We ran RPBE ΔSCF on r2SCAN+rVV10 geometries on a surface Cu atom (bonded to 9 Cu, and to F of the adsorbate; level with the adsorbate-free surface's top heavy atom; one of 6 alike) beside reacted NF3 (split into FN (on Cu) and 2 × F (on Cu)) on clean Cu(111) (adsorbed at a surface density of 1.14 × 10¹⁴ per cm²) (remark: its lab check passed, but had no case like this; other products may be lower) and found that its Cu 2p3/2 binding energy (referenced to the Fermi level, calibrated to one measured line) is 932.37 eV and its ΔE_B(Cu 2p3/2) relative to the substrate line is -0.44 eV.